First-principles data

Compound & Case & Method & Remark & Result \\
\hline
model of the native oxide film on cobalt, wurtzite CoO(0001) with bridging OH at a surface density of 5.7 nm⁻² & reaction O-H* + Ru(EtCp)2 → O-Ru(EtCp)* + EtCpH (Ru(EtCp)2 = bis(ethylcyclopentadienyl)ruthenium) at a full inhibitor layer of butanethiol (bound by BuSH + OH* → C4H9S* + H2O; 5.7 per nm²), less one molecule per cell,, 1.40 nm² cell, gas at 10 Pa & transition-state theory on r2SCAN+rVV10 & not checked against measurements; a structure isn't fully relaxed; from a constrained structure, not a true saddle; with estimated vibrations & log10 A (s⁻¹), reaction from the adsorbed state, 250 °C 13.3; log10 of the first-order rate constant for reaction of the adsorbed species, in s⁻¹, at 250 °C -46.4 \\
amorphous SiO$_{2}$ with 4.1 OH/nm² & reaction O-[C3H9Si]* + Hf(MeCp)2Me(OMe) → O-Hf(MeCp)2(OMe)* + [C3H9Si]Me (Hf(MeCp)2Me(OMe) = methoxo(methyl)bis(methylcyclopentadienyl)hafnium) at a full inhibitor layer of (dimethylamino)trimethylsilane (bound by SiMe3(NMe2) + H* → SiC3H9* + C2H7N; 2.8 per nm²), 1.45 nm² cell, gas at 10 Pa & transition-state theory on r2SCAN+rVV10 & not checked against measurements; from a constrained structure, not a true saddle; one patch of a glass that a learned potential made; the slab has a lower form; with estimated vibrations & log10 A (s⁻¹), reaction from the adsorbed state, 250 °C 11.2; log10 of the first-order rate constant for reaction of the adsorbed species, in s⁻¹, at 250 °C -24.7 \\
bare Cu(111) & reaction Hf(OiPr)4 → C12H27HfO4* + H* (by C-H scission; Hf(OiPr)4 = tetraisopropoxohafnium) at a full inhibitor layer of acetylacetone (enol) (bound by Hacac → C5H7O2* + ½ H2; 2.7 per nm²), 1.48 nm² cell, gas at 10 Pa & transition-state theory on r2SCAN+rVV10 & not checked against measurements; an unconfirmed saddle; the inhibitors move aside, over an unknown barrier; with estimated vibrations & log10 A (s⁻¹), reaction from the adsorbed state, 250 °C 13.1; log10 of the first-order rate constant for reaction of the adsorbed species, in s⁻¹, at 250 °C 3.2 \\
Cu$_{2}$O(100) with 5.6×10¹⁴ cm⁻² bridging OH (copper native oxide model) & reaction AlMe3 → C3H8Al* + H* (by C-H scission; AlMe3 = trimethylaluminium), 1.43 nm² cell, gas at 10 Pa & transition-state theory on r2SCAN+rVV10 & this method missed its lab check on sticking probabilities; a lower path may exist; with estimated vibrations & log10 A (s⁻¹), reaction from the adsorbed state, 250 °C 12.8; log10 of the first-order rate constant for reaction of the adsorbed species, in s⁻¹, at 250 °C 0.8 \\
TiN (100), bare & reaction [C3H7Cl2Si]* + MoCl5 → Cl* + [C3H7Cl2Si]MoCl4* at a full inhibitor layer of trichloro(propyl)silane (bound by Si(nPr)Cl3 → SiC3H7Cl2* + Cl*; 1.7 per nm²), 1.78 nm² cell, gas at 10 Pa & transition-state theory on r2SCAN+rVV10 & not checked against measurements; from a constrained structure, not a true saddle; the top lies beyond the product, and no barrier on the way was located; with estimated vibrations & log10 A (s⁻¹), reaction from the adsorbed state, 400 °C 13.2; log10 of the forward rate per site in s⁻¹ at 400 °C, ignoring the reverse reaction 4.1 \\
amorphous WO$_{3}$ with 4.1 × 10¹⁴ OH/cm² (model of W native oxide) & reaction O-H* + Ru(tmm)(CO)3 → O-Ru(CO)3(tmm·H)* (Ru(tmm)(CO)3 = tricarbonyl(trimethylenemethane)ruthenium) at a full inhibitor layer of acetic acid (bound by AcOH + OH* → C2H3O2* + H2O; 3.4 per nm²), 1.46 nm² cell, gas at 10 Pa & transition-state theory on r2SCAN+rVV10 & not checked against measurements; an unconfirmed saddle; one patch of a glass that a learned potential made; with estimated vibrations & log10 A (s⁻¹), reaction from the adsorbed state, 250 °C 13.0; log10 of the first-order rate constant for reaction of the adsorbed species, in s⁻¹, at 250 °C 0.4 \\
amorphous Si3N4 with 4.3 NH2 and 4.3 NH per nm² & reaction [C6H4N3]* + Hf(NMe2)4 → NMe2* + [C6H4N3]Hf(NMe2)3 (Hf(NMe2)4 = tetrakis(dimethylamido)hafnium) at a full inhibitor layer of benzotriazole (bound by benzotriazole + NH2* → C6H4N3* + NH3; 3.4 per nm²), less one molecule per cell,, 1.16 nm² cell, gas at 10 Pa & transition-state theory on r2SCAN+rVV10 & not checked against measurements; from a constrained structure, not a true saddle; its edge-sharing tetrahedra may be unusually reactive; one patch of a glass that a learned potential made; the slab has a lower form; the top may be a constrained point on the way into the layer; with estimated vibrations & log10 A (s⁻¹), reaction from the adsorbed state, 250 °C 8.5; log10 of the first-order rate constant for reaction of the adsorbed species, in s⁻¹, at 250 °C -8.6 \\
bare Ru(0001) surface & reaction [C2H5O]* + HfI4 → I* + [C2H5O]HfI3 at a full inhibitor layer of ethanol (bound by EtOH → C2H5O* + ½ H2; 5.7 per nm²), less one molecule per cell,, 1.57 nm² cell, gas at 10 Pa & transition-state theory on r2SCAN+rVV10 & not checked against measurements; a lower path may exist; from a constrained structure, not a true saddle; the top may be a constrained point on the way into the layer; with estimated vibrations & log10 A (s⁻¹), reaction from the adsorbed state, 250 °C 12.1; log10 of the first-order rate constant for reaction of the adsorbed species, in s⁻¹, at 250 °C 8.6 \\
amorphous HfO2 with 6.7 OH per nm² & reaction [C11H19O2]* + HfCp(NMe2)3 → NMe2* + [C11H19O2]Hf(C5H5)(NMe2)2* (HfCp(NMe2)3 = (cyclopentadienyl)tris(dimethylamido)hafnium) at a full inhibitor layer of 2,2,6,6-tetramethyl-3,5-heptanedione (enol) (bound by Hthd + OH* → C11H19O2* + H2O; 1.7 per nm²), less one molecule per cell,, 1.19 nm² cell, gas at 10 Pa & transition-state theory on r2SCAN+rVV10 & not checked against measurements; from a constrained structure, not a true saddle; one patch of a glass that a learned potential made; with estimated vibrations & log10 A (s⁻¹), reaction from the adsorbed state, 250 °C 11.0; log10 of the first-order rate constant for reaction of the adsorbed species, in s⁻¹, at 250 °C -14.0 \\
bare Mo(110) & reaction [C6H17N2Si]* + Mo(cht)(CO)3 → [C6H17N2Si]Mo(cht)(CO)2* + CO (Mo(cht)(CO)3 = tricarbonyl(cycloheptatriene)molybdenum) at a full inhibitor layer of bis(dimethylamino)dimethylsilane (bound by SiMe2(NMe2)2 → SiC6H17N2* + ½ H2; 2.0 per nm²), 1.54 nm² cell, gas at 10 Pa & transition-state theory on r2SCAN+rVV10 & not checked against measurements; an unconfirmed saddle; with estimated vibrations & log10 A (s⁻¹), reaction from the adsorbed state, 250 °C 10.3; log10 of the first-order rate constant for reaction of the adsorbed species, in s⁻¹, at 250 °C -6.2 \\
bare W(110) surface & reaction Ta(NtBu)(NMe2)3 → Ta(NtBu)(NMe2)2* + NMe2* (Ta(NtBu)(NMe2)3 = (tert-butylimido)tris(dimethylamido)tantalum) at a full inhibitor layer of butanethiol (bound by BuSH → C4H9* + S* + ½ H2; 2.7 per nm²), 1.48 nm² cell, gas at 10 Pa & transition-state theory on r2SCAN+rVV10 & not checked against measurements; the inhibitors move aside, over an unknown barrier; with estimated vibrations & log10 A (s⁻¹), reaction from the adsorbed state, 250 °C 9.1; log10 of the first-order rate constant for reaction of the adsorbed species, in s⁻¹, at 250 °C -0.8 \\
amorphous Ta$_{2}$O$_{5}$ with 4.7 OH/nm² & reaction O-H* + MoO2(acac)2 → O-MoO(OH)(acac)2* (MoO2(acac)2 = bis(acetylacetonato)dioxomolybdenum), 1.27 nm² cell, gas at 10 Pa & transition-state theory on r2SCAN+rVV10 & this method missed its lab check on sticking probabilities; one patch of a glass that a learned potential made; the slab has a lower form; with estimated vibrations & log10 A (s⁻¹), reaction from the adsorbed state, 250 °C 12.7; log10 of the first-order rate constant for reaction of the adsorbed species, in s⁻¹, at 250 °C 3.8 \\
bare Co(0001) surface & reaction Mo(MeCp)(CO)2(NO) → Mo(MeCp)(CO)2* + NO* (Mo(MeCp)(CO)2(NO) = dicarbonyl(methylcyclopentadienyl)(nitrosyl)molybdenum), 0.84 nm² cell, gas at 10 Pa & transition-state theory on r2SCAN+rVV10 & this method missed its lab check on sticking probabilities; a higher saddle may lie on the way; other bonds change too; with estimated vibrations & log10 A (s⁻¹), reaction from the adsorbed state, 250 °C 12.8; log10 of the first-order rate constant for reaction of the adsorbed species, in s⁻¹, at 250 °C 7.2 \\
a-Al$_{2}$O$_{3}$ with 7.2 OH groups per nm² after chemisorption of Ru(PhEt)(Et-chd) at a surface O-H site to form O-Ru(PhEt)(Et-chd·H)* & reaction Ru(PhEt)(Et-chd·H)* + H2 → RuH(PhEt)* + Et-chd·H2, 1.11 nm² cell, gas at 10 Pa & transition-state theory on r2SCAN+rVV10 & not checked against measurements; a higher saddle may lie on the way; a lower path may exist; its electronic state is in doubt; one patch of a glass that a learned potential made; the slab has a lower form; with estimated vibrations & log10 A (s⁻¹), reaction from the adsorbed state, 250 °C 11.7; log10 of the first-order rate constant for reaction of the adsorbed species, in s⁻¹, at 250 °C -2.7 \\
native oxide of molybdenum, modeled as amorphous MoO$_{3}$ with 4.1 OH per nm² & reaction O-[C3H9Si]* + HfCl4 → O-HfCl3* + [C3H9Si]Cl at a full inhibitor layer of (dimethylamino)trimethylsilane (bound by SiMe3(NMe2) + H* → SiC3H9* + C2H7N; 2.7 per nm²), 1.46 nm² cell, gas at 10 Pa & transition-state theory on r2SCAN+rVV10 & not checked against measurements; an unconfirmed saddle; one patch of a glass that a learned potential made; with estimated vibrations & log10 A (s⁻¹), reaction from the adsorbed state, 250 °C 13.1; log10 of the first-order rate constant for reaction of the adsorbed species, in s⁻¹, at 250 °C -1.7 \\
hydroxylated monoclinic ZrO$_{2}$($\bar{1}$11) with 4.5 bridging OH nm⁻² & reaction O-[C5H13O2Si]* + Ru(EtCp)2 → O-Ru(EtCp)* + [C5H13O2Si]EtCp* (Ru(EtCp)2 = bis(ethylcyclopentadienyl)ruthenium) at a full inhibitor layer of trimethoxy(propyl)silane (bound by Si(nPr)(OMe)3 + H* → SiC5H13O2* + CH4O; 2.3 per nm²), less one molecule per cell,, 1.33 nm² cell, gas at 10 Pa & transition-state theory on r2SCAN+rVV10 & not checked against measurements; with estimated vibrations & log10 A (s⁻¹), reaction from the adsorbed state, 250 °C 12.5; log10 of the first-order rate constant for reaction of the adsorbed species, in s⁻¹, at 250 °C -24.3 \\